First-principles data

Crystal; Space group; Theory; Remark; Mixing energy relative to KAg2VO4 and KLi2VO4 in the I-42m structure [meV/atom]
KLiAgVO4; I-4; optB88-vdW; doubtful: it includes the strain energy of another functional's geometry; -20.78